Calculations on an interstitial Rh atom (Rh_i) in α-aluminum(III) oxide (total spin moment of 1 μB in the 0 charge state and 0 μB in the -1 charge state) with r2SCAN (remark: such energies were too low in their lab check) yield a vertical emission energy for radiative electron capture at charge state 0 of 0.32 eV, a vertical photoionisation energy for electron release from charge state -1 of 4.12 eV, a vertical PL energy, valence band hole captured by the defect at q = -1 of 3.03 eV and an optical ionization energy (vertical) for hole detrapping from charge 0 of 6.83 eV.

With HISS, we obtain for O vacancy in the vicinity of the a-In2O3/a-HfO2 interface (0.5 Å into the amorphous In2O3 from interface 2, total charge +1, reaction: H in the O vacancy → the vacancy + H on a nearby anion) (remark: one path at one site in one model; an end point may not be fully relaxed; may include a change elsewhere in the stack; the products have a lower arrangement; not checked against measurements) an E_a,rev of 0.75 eV and an energy of reaction (final minus initial state) of 0.43 eV.

Calculations on the gas-phase reaction ZrCp2Cl2 + H2O → ZrCp2Cl(OH) + HCl with ωB97M(2)//PBE0-D3(BJ) (remark: not checked against measurements) yield an enthalpy of reaction at 298 K of 50.5 kJ/mol.

Calculations on the reaction RuCp2 → C10H9Ru* + H* (by C-H scission; RuCp2 = bis(cyclopentadienyl)ruthenium) on bare Ru(0001) slab (slab cell with a surface area of 1.01 nm²) with optB88-vdW//r²SCAN+rVV10 (remark: r2SCAN+rVV10 missed its lab check on barriers; a higher saddle may lie on the way) yield an apparent activation energy relative to the separated reactants of -1.56 eV.

With HISS, we obtain for O interstitial in amorphous Ga-Zn-O (Ga:Zn = 1:5) (at a site where it rests at charge 0 as a peroxide ion, with O bonded to Zn at 2.01 Å, Zn at 2.05 Å, Zn at 2.08 Å, and O bonded to Zn at 2.00 Å, Zn at 2.14 Å, Fermi level at the conduction band minimum, against ½O2) (remark: a learned potential made the glass; not checked against measurements, and a related check on crystals missed; one site in one model) a formation energy in charge state 0 of 0.57 eV.

Calculations on an inhibitor layer of 1-octanethiol (bound by OctSH → C8H17S* + ½ H2) on bare W(110) slab (slab cell with a surface area of 1.48 nm²) with r²SCAN+rVV10 (remark: this method missed its lab check on layers' densities and losses) yield a differential adsorption reaction energy per molecule, 4 → 4.7 molecules/nm² (negative = exothermic) of -2.07 eV, a differential adsorption reaction energy per molecule, 4.7 → 5.4 molecules/nm² (negative = exothermic) of -2.47 eV, a differential adsorption reaction energy per molecule, 5.4 → 6.1 molecules/nm² (negative = exothermic) of -3.23 eV and a differential adsorption reaction energy per molecule, 6.1 → 6.7 molecules/nm² (negative = exothermic) of 1.33 eV.

With scalar-relativistic r²SCAN, we obtain for an isolated pair of neutral Pd and Xe atoms (lowest electronic state found, positive if the Xe end is positive) a permanent dipole moment (PDM) at R = 0.8 Å of 1.62 D, a permanent dipole moment (PDM) at R = 0.9 Å of -0.34 D, a permanent dipole moment (PDM) at R = 1 Å of 1.71 D, a permanent dipole moment (PDM) at R = 1.1 Å of 0.83 D, a permanent dipole moment (PDM) at R = 1.2 Å of -0.34 D and a permanent dipole moment (PDM) at R = 1.3 Å of -1.16 D.

With harmonic transition-state theory on rev-vdW-DF2, we obtain for Mo(HCl)NCl* → MoNCl* + HCl* on the Mo/N-terminated β-Mo2N(001) surface (remark: this method missed its lab check on barriers) a log₁₀ of the forward rate constant k_f (s⁻¹) at 200 °C of 8.6, a log₁₀ of the forward rate constant k_f (s⁻¹) at 300 °C of 9.2, a log₁₀ of the forward rate constant k_f (s⁻¹) at 400 °C of 9.7 and a log10 of the backward rate constant in site⁻¹ s⁻¹ at 300 °C and unit coverages of 7.5.

With ωB97M-V/SMD//B3LYP-D4, we obtain for Si–Si bond rupture in aqueous medium with F⁻ as the etching species (silicon represented by the cluster Si(SiH3)F2–SiH3) (plus 3 explicit H2O, etchant conc. 1 M, proceeding associatively) (remark: this method missed its lab check) a ΔE‡_elec(gas) contribution to ΔG‡ (25 °C) of 67.0 kJ/mol, a ΔΔG‡_solv (continuum model, 25 °C) of -4.7 kJ/mol, a ZPE contribution to ΔG‡ at 25 °C of -5.7 kJ/mol, a ΔH_therm contribution to ΔG‡(25 °C) of -2.0 kJ/mol and a -TΔS term in the Gibbs free energy barrier at 25 °C of 2.0 kJ/mol.

Calculations on HfCl4 adsorbed on a full inhibitor layer of butyltrihydroxysilane (bound by Si(nBu)(OH)3 + NH2* → SiC4H11O3* + NH3; 3.4 per nm²) on a-Si3N4 surface bearing 4.3 NH2 groups and 4.3 NH groups per nm² (at a gas pressure of 10 Pa, in a 1.16 nm² simulation cell) with transition-state theory on r²SCAN+rVV10 (remark: not checked against measurements; it binds more strongly between the inhibitors; one patch of a glass that a learned potential made; rates may be too high at low temperature; the slab has a lower form; with estimated vibrations) yield a log₁₀ of the equilibrium fractional surface coverage of the undissociated molecule at 250 °C, reactions excluded of -4.5.

Calculations on the gas-phase dissociation BH2(NEt2) → BH(NEt2) + H with B2GP-PLYP-D3(BJ)//ωB97X-D3(BJ) (remark: not checked against measurements) yield a bond dissociation energy at 0 K of 4.45 eV.

With ωB97M-V//r²SCAN+rVV10, we obtain for the reaction [C6H13S]* + Hf(NMe2)4 → NMe2* + [C6H13S]Hf(NMe2)3 (Hf(NMe2)4 = tetrakis(dimethylamido)hafnium) at a full inhibitor layer of hexanethiol (bound by HexSH + OH* → C6H13S* + H2O; 4.2 per nm²), less one molecule per cell, on amorphous HfO2 surface with an OH density of 6.7 nm⁻² (slab cell with a surface area of 1.19 nm²) (remark: not checked against measurements; one patch of a glass that a learned potential made; the separated products may be too high) a reaction energy to the fully separated products, referenced to the separated reactants of 0.11 eV.

Calculations on a Si3≡Si• dangling bond near the HfSiO4/Si(001) interface (0.5 Å into the Si from interface 2, the lower (001) face of Si against HfSiO4, total charge 0, reaction: Si-H → bare Si + H in a nearby bond) with HISS (remark: one path at one site in one model; the same calculation in HSE06 missed its lab check) yield a forward activation energy of 2.79 eV, an E_a,rev of 0.70 eV and an energy of reaction (final minus initial state) of 2.08 eV.

With LAK on r²SCAN geometries, we obtain for a Zn atom (neighbours O at 1.87, 1.93, 1.96 and 1.99 Å; nearest metal In at 3.05 Å; 3.72 Å from the defect) at interstitial H (charge 0; as H on metal; nearest metals Zn at 1.7 Å, In at 2.1 Å, Zn at 2.6 Å, In at 2.8 Å and In at 3.0 Å) in amorphous indium gallium zinc oxide with an atomic ratio of In:Ga:Zn = 2:1:1 (remark: a learned potential made the glass; the structure isn't a minimum in HSE06; the isotropic part lacks core polarization; this form is never the stable one in HSE06) a zinc-67 isotropic hyperfine constant of -8.3 MHz, a principal ⁶⁷Zn HFCC (smallest in magnitude) of -5.3 MHz, a ⁶⁷Zn hyperfine principal value (intermediate in magnitude) of -8.4 MHz and a ⁶⁷Zn hyperfine tensor eigenvalue of greatest magnitude of -11.2 MHz.

With HSE06-D3(BJ)//r²SCAN+rVV10 with a ωB97M-V cluster correction, we obtain for the reaction CH3* + H* → CH4(g) (recombinative desorption) at two top atoms that surface each other across a trough (Ge-CH3 and Ge-H) on H-terminated Si(110) except at the reaction site (lateral cell area of 1.25 nm²) (remark: r2SCAN+rVV10 missed its lab check on barriers; a state with two lone dangling bonds may have a lower, spin-polarized form) a ΔE‡ (from the start of the path) of 2.78 eV.

With r²SCAN on HSE06 geometries, we obtain for C-site B (B_C) in 4H-carborundum (4H polytype, charge +1, spin 1, on the quasi-cubic site of C, about Cs symmetry, nucleus: Si with 3 C at 1.86 to 1.89 Å and 1 B at 2.01 Å, 2.01 Å from the atom with the most spin, mean of 2 alike) (remark: the ground state is unsure) an atomic spin population (Voronoi partitioning) of 0.073 electrons.